{"formula": "Ni5PdIn9", "sg": "P31m", "xc": "r2SCAN", "formation energy [eV per atom]": -0.3}
{"formula": "cubic TaFe4Hg", "sg": "F-43m", "case": "on the lattice of TaFe4Zn", "xc": "PBEsol", "bulk modulus [GPa]": 287}